gaseous BF2Br⁻, doublet, anion of: bromodifluoroborane by ωB97X-D3(BJ) (remark: the ion is at best metastable) => Hirshfeld charge on the B atom -0.07 e, Hirshfeld charge on each F atom -0.26 e, Hirshfeld charge on the Br atom -0.41 e, Hirshfeld spin population on the B atom 0.71, Hirshfeld spin population on each F atom 0.07, Hirshfeld spin population on the Br atom 0.14